DFT results

compound, space group, system, theory, remark, result
"hydroxylated monoclinic HfO2(-111), with 2.3 terminal OH and 2.3 bridging OH per nm², after adding 3.1 HF per nm²", -, "one impact of a neutral 25 eV Ar atom, perpendicular impact, aimed 0.31 Å laterally from a Hf atom 2.1 Å beneath the top and 1.68 Å from an O atom 1.6 Å beneath the top, 0 K slab, at the instant of greatest force on the projectile", r2SCAN+rVV10 on r2SCAN geometries, "not checked against measurements; one trajectory, not a mean", potential energy (relative to the slab at rest and the projectile far away) 20.61 eV
Zr adatom on a free-standing 1T-HfSe₂ monolayer containing a single top-layer Se vacancy, -, -, rev-vdW-DF2 on r2SCAN+rVV10 geometries, the same calculation in r2SCAN+rVV10 missed its lab check; a site away from the opening is lower, "binding energy (at its deepest site, against the free atom, positive if bound) 5.22 eV; energy relative to an adatom on the pristine sheet (at its deepest site) -0.09 eV"
interstitial H in amorphous In2O3 (in cells of 150 atoms), -, "150-atom supercell, sample 2", HSE06 + transition-state theory with r2SCAN prefactors, "a learned potential made the glass; the activation energy is too high, to judge by measurements on In-Ga-Zn oxides", "activation energy of the defect's diffusivity (charge +1, 100 to 400 °C) 1.41 eV; log10 of the diffusivity's Arrhenius prefactor in cm²/s (charge +1, 100 to 400 °C) -1.5"
"germanium (100)-(2×1) surface whose dimers each carry one SH and one H, with SH always on the same side of the row", -, "etch step (*Ge)2(*GeH)Ge(SH) + HF(g) → (*Ge)2(*GeH)GeF + H2S(g) (HF replacing SH), the Ge whose 2.27 Å bond is severed, initially bonded to S (2.27 Å) and Ge (2.45, 2.46, 2.51 Å), simulation cell of 1.28 nm²", HSE06-D3(BJ)//r2SCAN+rVV10, "its k-points omit Γ, so the gap may be too wide", "lowest unoccupied level of the slab (after the step, with any gaseous product gone, relative to vacuum) -3.93 eV"
"InGaZnO₄ (amorphous, low density, 4.75 g/cm³)", -, "In atom (neighbours O at 2.09, 2.13, 2.18 and 2.24 Å; H at 1.79 Å; nearest metal Ga at 2.99 Å; 1.79 Å from the defect) at an O vacancy holding two H (charge 0; as two H on metals; the missing O was bonded to 2 In, 1 Ga and 1 Zn; nearest metals In at 2.0 Å, Ga at 2.3 Å, Zn at 2.6 Å, In at 2.6 Å and Zn at 3.5 Å)", HSE06 ΔSCF on r2SCAN geometries, not checked against measurements; a learned potential made the glass; includes a lasting rearrangement of the glass, core-level In 3d binding-energy shift (relative to its element's mean in the defect-free film) 0.31 eV
Si(100)-(2×1) surface with all dimers doubly occupied by Cl (one per dimer atom), -, "one impact of a neutral 25 eV Xe atom, normal incidence, impact parameter 1.91 Å to Si (1.2 Å below the top) and 0.14 Å to another Si (2.5 Å below the top), slab at 0 K, depths below the host's highest atom, negative above it", r2SCAN molecular dynamics, "one trajectory, not a mean", depth of the projectile (at 67.8 fs) -1.20 Å; depth of the projectile (at 79.7 fs) -0.55 Å; depth of the projectile (at 95.3 fs) 0.22 Å; depth of the projectile (at 134.3 fs) 1.44 Å; depth of the projectile (at 282.7 fs) 3.52 Å; depth of the projectile (at 408.7 fs) 3.26 Å
tetragonal SrTiO₃, "I4/mcm, No. 140", "silver incorporated on the titanium sublattice (Ag_Ti), total magnetic moment 1 μB for q = 0 and 2 μB for q = -1", hybrid DFT (HSE06), one charge is never the lowest (negative U); depends on the cell's size; may include a distortion of the host itself, mass-weighted displacement ΔQ between the charge states (0/-1) 2.00 amu^½ Å; largest displacement of an atom between the charge states (0/-1) 0.14 Å
bromellite (BeO), -, "lanthanum incorporated on the beryllium sublattice (La_Be), defect charge +1, concentration 1e20 cm⁻³, carrier-phonon scattering not included", PBEsol (partly with r2SCAN force constants) + T-matrix and Boltzmann transport, the same calculation in r2SCAN missed its lab check on dopants that give free carriers; the defect's scattering is probably a little low, mean phonon-defect scattering rate from the force-constant change alone (3 THz) 7.4 ns⁻¹; mean phonon-defect scattering rate from the force-constant change alone (4 THz) 41 ns⁻¹; mean phonon-defect scattering rate from the force-constant change alone (6 THz) 270 ns⁻¹; mean phonon-defect scattering rate from the force-constant change alone (8 THz) 180 ns⁻¹; mean phonon-defect scattering rate from the force-constant change alone (12 THz) 150 ns⁻¹; mean phonon-defect scattering rate from the force-constant change alone (16 THz) 150 ns⁻¹
ligand redistribution SiHCl(CH₃)₂(g) + SiH₄(g) → SiH₂ClCH₃(g) + SiH₃CH₃(g), -, -, PW6B95-D3(BJ)//ωB97X-D3(BJ), not checked against measurements, "activation enthalpy at 298 K (from separated reactants, singlet path) 259.1 kJ/mol"
RuOF₄* dissociation to RuF₄* + O* on CH₃/Ru(0001) with 5.9 CH₃ species/nm², -, A = 1.02 nm², harmonic transition-state theory on optB88-vdW//rev-vdW-DF2, "the same calculation in rev-vdW-DF2 missed its lab check on clean surfaces' barriers; may be too fast, as any rise to the separated fragments isn't counted", log10 of the forward rate constant in s⁻¹ (200 °C) 11.2; log10 of the forward rate constant in s⁻¹ (300 °C) 11.5; log10 of the forward rate constant in s⁻¹ (400 °C) 11.7
amorphous Ga-Zn mixed oxide with a molar Ga-to-Zn ratio of 5:1, -, "O atom (bonded to 3 Ga at 1.83 to 1.92 Å) (the highest in coupling of 3 such), melt-quench model no. 6, without defects", DFT (r2SCAN), such values missed their lab check; a learned potential made the glass, quadrupole coupling C_Q of ¹⁷O 6.09 MHz; field-gradient asymmetry η 0.40
α-cristobalite SiO₂(101) surface with 2.4 OSi(CH3)3 and 2.4 OH groups per nm², -, "C atom (in a molecule with no bond to the surface; bonded to 3 H and N; one of 6 alike) of intact adsorbed HfCp(NMe2)3, θ = 0.61 nm⁻²", r2SCAN on r2SCAN+rVV10 geometries, one of several forms of this termination, "Bader charge of C (ground state) 0.41 e; Bader charge of C (with the core hole, counting its charge) -0.73 e; adsorbate's gain of Bader electrons with the core hole (which overstates the charge transfer) 0.04; range of the initial-state C 1s shifts over the like atoms (highest less lowest) 0.23 eV"
α-Al₂O₃, -, "fluorine–germanium defect pair (F_O–Ge_Al), charge +1, spin 1/2, about C1 symmetry, nucleus: O with 3 Al at 1.86 to 1.98 Å and 1 Ge at 2.09 Å, 2.09 Å from the atom with the most spin", PBEsol on HSE06 geometries, this charge is never the stable one, isotropic ¹⁷O hyperfine coupling a -51.9 MHz; axial ¹⁷O hyperfine coupling b (A∥ = a + 2b) -13.6 MHz; quadrupole coupling eQVzz/h of ¹⁷O 2.43 MHz; net spin on the atom (in its Voronoi cell) 0.085 electrons
gas-phase protolysis TaH3Cp2 + HCl → TaH2Cp2Cl + H2, -, -, transition-state theory with Eckart tunneling on r2SCAN-D4//ωB97X-D3(BJ), the same calculation in ωB97M-V missed its lab check on rates, "log10 of the rate constant in cm³ molecule⁻¹ s⁻¹ (100 °C, high-pressure limit) -21.9; log10 of the rate constant in cm³ molecule⁻¹ s⁻¹ (200 °C, high-pressure limit) -19.9; log10 of the rate constant in cm³ molecule⁻¹ s⁻¹ (300 °C, high-pressure limit) -18.5; log10 of the rate constant in cm³ molecule⁻¹ s⁻¹ (400 °C, high-pressure limit) -17.5"
As-vacancy defect near the interface of pseudomorphically strained Al₀.₂₅Ga₀.₇₅As on GaAs(001), -, "9.2 Å from interface 1 on the GaAs side, site with 4 Ga neighbors", hybrid DFT (HSE06), one site in one model; a metastable level; the defect moves or rebonds away from this site; not converged with the cell's size; this method missed its lab check, transition level above valence band of Al0.25Ga0.75As (-2/-3) 0.86 eV; transition level below conduction band of Al0.25Ga0.75As (-2/-3) 0.71 eV
amorphous In-Zn mixed oxide with a molar In-to-Zn ratio of 2:1, -, "O atom (bonded to 3 In; 3.09 Å from the defect) at interstitial H (charge +1; as a hydroxyl; nearest metals In at 2.6 Å, In at 2.6 Å, In at 2.9 Å, In at 3.4 Å and In at 3.5 Å)", DFT (r2SCAN), "not checked against measurements; a learned potential made the glass; without the cell's charged background, about 0.2 eV higher per unit of positive charge; with the core hole its sign may differ", initial-state O 1s binding-energy shift (relative to its element's mean in the defect-free film) 0.06 eV; initial-state O 1s binding-energy shift (relative to the same atom without the defect) -0.05 eV